r²SCAN+rVV10 gives a free-standing (100) film of 6 cation layers cut from monoclinic (P21/c) Hf0.5Zr0.5O2 (Hf and Zr in alternate planes, 1×2 cell, bare) (remark: not checked against measurements) a mean cation Bader charge in cation layer 1 (counted from the surface, mean of both faces) of 2.57 e, a mean cation Bader charge in cation layer 2 (counted from the surface, mean of both faces) of 2.65 e and a mean cation Bader charge in cation layer 3 (counted from the surface, mean of both faces) of 2.66 e.
r²SCAN+rVV10 gives a free-standing (001) film of 6 cation layers cut from β (C2/m) Ga2O3 (indexed on a 12.2 × 3.0 × 5.8 Å cell, 2×1 cell, with 1 × (O added as a peroxide) on each face per 37 Å² cell) (remark: not checked against measurements) a mean cation Bader charge in cation layer 1 (counted from the surface, mean of both faces) of 1.92 e, a mean cation Bader charge in cation layer 2 (counted from the surface, mean of both faces) of 1.95 e and a mean cation Bader charge in cation layer 3 (counted from the surface, mean of both faces) of 1.95 e.
r²SCAN+rVV10 predicts that a freestanding ZrO2 membrane with (001) faces and 4 cation layers, derived from the polar oIII polymorph (Pca2_1) (after in-plane cell relaxation, using pre-relaxation areas, no surface passivation, c as polar axis, P+ and P− faces as cut) (remark: not checked against measurements; the film left that phase as it relaxed, and what it became depends on the search) has a mean cation Bader charge in cation layer 1 (counted from the polarization's positive face) of 2.62 e, a mean cation Bader charge in cation layer 2 (counted from the polarization's positive face) of 2.65 e, a mean cation Bader charge in cation layer 3 (counted from the polarization's positive face) of 2.65 e and a mean cation Bader charge in cation layer 4 (counted from the polarization's positive face) of 2.62 e.
r²SCAN+rVV10 gives an unsupported (110) thin film of polar orthorhombic HfO2 (space group Pmn21) with a thickness of 5 metal-atom layers (planes indexed in a 3.4 × 5.1 × 3.8 Å lattice, strained by -1.5% along both in-plane axes, bare surfaces) (remark: not checked against measurements) a mean cation Bader charge in cation layer 1 (counted from the surface, mean of both faces) of 2.64 e, a mean cation Bader charge in cation layer 2 (counted from the surface, mean of both faces) of 2.66 e and a mean cation Bader charge in cation layer 3 (counted from the surface, mean of both faces) of 2.66 e.
r²SCAN+rVV10 predicts that an unsupported (11-20) slab of corundum-type α-Al2O3 (space group R-3c) containing 4 cation layers (indices in the a, b, c = 4.8, 4.8, 13.0 Å setting, adsorbate-free) (remark: not checked against measurements) has a mean cation Bader charge in cation layer 1 (counted from the surface, mean of both faces) of 2.50 e and a mean cation Bader charge in cation layer 2 (counted from the surface, mean of both faces) of 2.52 e.
r²SCAN+rVV10 gives a free-standing (100) film of 6 cation layers cut from brookite (Pbca) TiO2 (indexed on a 9.2 × 5.4 × 5.1 Å cell, at +2% biaxial strain, bare) (remark: not checked against measurements) a mean cation Bader charge in cation layer 1 (counted from the surface, mean of both faces) of 2.25 e, a mean cation Bader charge in cation layer 2 (counted from the surface, mean of both faces) of 2.35 e and a mean cation Bader charge in cation layer 3 (counted from the surface, mean of both faces) of 2.35 e.
r²SCAN+rVV10 gives a substrate-free SnO2 film (tetragonal rutile, P42/mnm) with (101) orientation and 6 layers of cations (1 × (2 N replacing 3 O) per surface in a 27 Å² cell) (remark: not checked against measurements) a mean cation Bader charge in cation layer 1 (counted from the surface, mean of both faces) of 2.23 e, a mean cation Bader charge in cation layer 2 (counted from the surface, mean of both faces) of 2.45 e and a mean cation Bader charge in cation layer 3 (counted from the surface, mean of both faces) of 2.60 e.
r²SCAN+rVV10 gives a free-standing wurtzite (P6_3mc) GaN(10-10) slab with 3 cation layers (pristine surface) (remark: not checked against measurements) a mean cation Bader charge in cation layer 1 (counted from the surface, mean of both faces) of 1.58 e and a mean cation Bader charge in cation layer 2 (counted from the surface, mean of both faces) of 1.60 e.
r²SCAN+rVV10 gives a substrate-free GeO2 film (tetragonal rutile, P42/mnm) with (001) orientation and 10 layers of cations (pristine surface) (remark: not checked against measurements) a mean cation Bader charge in cation layer 1 (counted from the surface, mean of both faces) of 2.38 e, a mean cation Bader charge in cation layer 2 (counted from the surface, mean of both faces) of 2.53 e, a mean cation Bader charge in cation layer 3 (counted from the surface, mean of both faces) of 2.58 e, a mean cation Bader charge in cation layer 4 (counted from the surface, mean of both faces) of 2.58 e and a mean cation Bader charge in cation layer 5 (counted from the surface, mean of both faces) of 2.59 e.
r²SCAN+rVV10 predicts that a (110) slab in vacuum with 10 cation layers cleaved from bulk rock-salt MgO (space group Fm-3m) (5 adsorbed HF per face in a 2×2 cell (50 Å²)) (remark: not checked against measurements) has a mean cation Bader charge in cation layer 1 (counted from the surface, mean of both faces) of 1.69 e, a mean cation Bader charge in cation layer 2 (counted from the surface, mean of both faces) of 1.67 e, a mean cation Bader charge in cation layer 3 (counted from the surface, mean of both faces) of 1.67 e, a mean cation Bader charge in cation layer 4 (counted from the surface, mean of both faces) of 1.67 e and a mean cation Bader charge in cation layer 5 (counted from the surface, mean of both faces) of 1.67 e.
r²SCAN+rVV10 predicts that a free-standing (110) film of 16 cation layers cut from rock salt (Fm-3m) ZnO (bare) (remark: not checked against measurements) has a mean cation Bader charge in cation layer 1 (counted from the surface, mean of both faces) of 1.23 e, a mean cation Bader charge in cation layer 2 (counted from the surface, mean of both faces) of 1.30 e, a mean cation Bader charge in cation layer 3 (counted from the surface, mean of both faces) of 1.32 e, a mean cation Bader charge in cation layer 4 (counted from the surface, mean of both faces) of 1.32 e, a mean cation Bader charge in cation layer 5 (counted from the surface, mean of both faces) of 1.32 e and a mean cation Bader charge in cation layer 6 (counted from the surface, mean of both faces) of 1.32 e.